{"compound": "aqueous complex formation ([Sn(H₂O)₅]^2+ + SO₄^2- = [Sn(SO₄)(H₂O)₃] + 2 H₂O)", "system": "ligand, in any protonation state: sulfate", "method": "ωB97M-V/SMD//B3LYP-D4 with 12 explicit outer waters plus a DLPNO-CCSD(T) correction found without them", "remark": "the same calculation in ωB97M-V/SMD missed its lab check; the method's mean absolute error on like measurements is 2.3 log units", "log10 of the stability constant at 25 °C": 3.6}
{"compound": "a shorted capacitor of tetragonal (P4mm) PbTiO3 (001) between Pt(001) electrodes", "system": "17 cation planes thick, ending in TiO2, fcc Pt strained to fit the film, abrupt single-domain model, with Sn in place of all the outermost cations at its top interface", "method": "PBEsol on r2SCAN+rVV10 geometries", "remark": "not checked against measurements", "Eup − E_down per unit area [J/m2]": -1.95}
{"compound": "Cu₂InLu₂", "space_group": "P4/mbm", "system": "at the r2SCAN equilibrium geometry", "method": "DFT-PBEsol", "Fermi velocity averaged over the Fermi surface [×10⁵ m/s]": 4.70}
{"compound": "beta-trisilicon tetranitride", "space_group": "P6₃/m", "system": "B–O complex (B_Si–O_N), defect charge 0, Cs point symmetry", "method": "HSE06 at r2SCAN's lattice", "average distance between the defect B atom and 3 neighboring N atoms [angstrom]": 1.493, "average distance between the defect O atom and 2 neighboring Si atoms [angstrom]": 1.646}
{"compound": "XeF2 adsorbed on Ru(0001), with a quarter layer of O in hcp hollows (2×2)", "system": "coverage 0.99 per nm², reacted: split into Xe (on Ru) and 2 × F (on Ru), 2 Xe-F bonds opened", "method": "rev-vdW-DF2", "remark": "not checked against measurements", "reaction energy for chemisorption from the gas, with reaction at the surface (negative = exothermic) [eV]": -4.89}
{"compound": "the reaction Ti(N(CH3)2)2(NH2)Cl2* → Ti(N(CH3)2)2(NH2)Cl* + Cl* on N/Ti-terminated TiN(100)", "method": "rev-vdW-DF2", "Ti–Cl distance in the transition state, breaking bond [angstrom]": 3.68, "imaginary frequency of the transition state (magnitude, rigid slab) [cm^-1]": 45, "Bader charge on the adsorbate in the transition state (net) [e]": -1.07, "zero-point energy contribution to the forward activation barrier [eV]": -0.01}
{"compound": "CH₃C(N)NC(CH₂)CH₂O(ads) → CH₃C(N)NC(CH₂)CHO(ads) + H(ads) on the Cu(111) surface", "method": "r2SCAN+rVV10//rev-vdW-DF2", "remark": "not checked against measurements", "reaction energy E_rxn, non-interacting separate adsorbates [eV]": 0.31}
{"compound": "amorphous InGaZnO₄", "system": "Ga atom (bonded to 5 O; 3.82 Å from the defect) at interstitial H (charge -1; as H on metal; nearest metals Zn at 1.7 Å, In at 2.1 Å, Zn at 2.9 Å, Ga at 3.0 Å and In at 3.2 Å)", "method": "LAK on r2SCAN geometries", "remark": "such values missed their lab check; a learned potential made the glass; usually not the lowest form at this charge; includes a lasting rearrangement of the glass", "C_Q(⁷¹Ga) [MHz]": -6.9}
{"compound": "hydroxylated (0001) surface of α-quartz SiO₂, initially with 9.7 geminal silanol groups nm⁻², after adsorbing 5.6 HF nm⁻²", "system": "1.44 nm² supercell", "method": "r2SCAN+rVV10", "mean Bader charge of added F bonded to 1 Si [e]": -0.87, "average F–Si bond length of added F bonded to 1 Si [angstrom]": 1.620}
{"compound": "a free-standing (100) film of 6 cation layers cut from antipolar orthorhombic (Pbca) Hf0.5Zr0.5O2", "system": "indexed on a 10.0 × 5.2 × 5.1 Å cell, Hf and Zr in alternate planes, with 3 H2O taken up on each face per 27 Å² cell", "method": "r2SCAN+rVV10", "remark": "not checked against measurements; some molecules are loosely bound and turn easily; sensitive to the arrangement of H", "interlayer separation Δz between cation planes 1 and 2 (plane 1 on the higher-vacuum-level side) [angstrom]": 2.307, "interlayer separation Δz between cation planes 2 and 3 (plane 1 on the higher-vacuum-level side) [angstrom]": 2.697, "interlayer separation Δz between cation planes 3 and 4 (plane 1 on the higher-vacuum-level side) [angstrom]": 2.314, "interlayer separation Δz between cation planes 4 and 5 (plane 1 on the higher-vacuum-level side) [angstrom]": 2.696, "interlayer separation Δz between cation planes 5 and 6 (plane 1 on the higher-vacuum-level side) [angstrom]": 2.303}
{"compound": "aqueous complexation of [Co(H₂O)₆]²⁺ by C₂H₈N₂ yielding [Co(C₂H₈N₂)(H₂O)₄]²⁺ + 2 H₂O", "system": "ligand, in any protonation state: ethylenediamine", "method": "ωB97M-V/SMD//B3LYP-D4 with no outer waters", "remark": "this method missed its lab check; the method's mean absolute error on like measurements is 8.1 log units", "log10 of the stability constant at 25 °C": 11.9, "standard Gibbs energy of reaction (ΔrG°) at 25 °C [kJ mol⁻¹]": -67.8}
{"compound": "AlIr", "space_group": "Pm3̄m", "system": "isolated 2.33 nm thick (110) slab, d = 11 ML, current parallel to [11̄0], T = 300 K", "method": "PBEsol + non-self-consistent spin-orbit coupling on rescaled r2SCAN geometries", "remark": "not checked against measurements", "width-normalised Sharvin conductance GSh/W [G₀/nm]": 7.44, "G_ballistic/A [×10¹⁵ S/m²]": 0.248, "area-normalized ballistic conductance relative to bulk": 0.808, "relative conductivity σ/σ_bulk (constant-τ approximation, same τ for both)": 0.603}
{"compound": "gaseous WSF", "system": "name: fluorosulfidotungsten", "method": "binary-encounter-Bethe (BEB) theory on Hartree-Fock orbitals with an ωB97M-V threshold", "remark": "not checked against measurements; Hartree-Fock's electronic state may differ from DFT's", "electron-impact total ionization cross section (TICS) at 70 eV [Å²]": 9.10, "electron-impact total ionization cross section (TICS) at 100 eV [Å²]": 8.83, "electron-impact total ionization cross section (TICS) at 200 eV [Å²]": 7.06, "electron-impact total ionization cross section (TICS) at 500 eV [Å²]": 4.21, "electron-impact total ionization cross section (TICS) at 1000 eV [Å²]": 2.57}
{"compound": "TiO₂ (anatase, 8 f.u.) with Y on 2 of the Ti sites and 2 Li in interstitial positions", "system": "most stable configuration found, cell and ions fully relaxed, P1̄ symmetry, ideal anatase axes (a ≤ b)", "method": "PBEsol on r2SCAN+rVV10 geometries", "remark": "not checked against measurements; the anatase cell is partly reconstructed", "average BEC of O along a [e]": -3.03, "mean oxygen dynamical effective charge along the b axis [e]": -2.78, "site-averaged BEC of O along c [e]": -2.59, "average BEC of Li along a [e]": 0.73, "mean lithium dynamical effective charge along the b axis [e]": 0.89, "site-averaged BEC of Li along c [e]": 0.79}
{"compound": "H-capped silicon (100)-(2×1) surface, one H on each atom of the dimers", "system": "reaction AcOH → C2H4O2* (in which the surface's Si-Si bond parts; AcOH = acetic acid), cell footprint 1.18 nm², gas pressure set to 10 Pa", "method": "transition-state theory on r2SCAN+rVV10", "remark": "this method missed its lab check on sticking probabilities; with estimated vibrations", "log10 of the net rate per site in s⁻¹ at 150 °C, ignoring competing reactions": -14.8, "log10 of the net rate per site in s⁻¹ at 250 °C, ignoring competing reactions": -11.9, "log10 of the net rate per site in s⁻¹ at 350 °C, ignoring competing reactions": -10.0, "log10 of the net rate per site in s⁻¹ at 450 °C, ignoring competing reactions": -8.8}
{"compound": "the gas-phase dissociative ionization e⁻ + HfMeCl → HfMe + Cl⁺ + 2 e⁻", "method": "B2GP-PLYP-D3(BJ)//ωB97X-D3(BJ)", "remark": "not checked against measurements", "Eth (thermochemical, 0 K) [eV]": 18.10}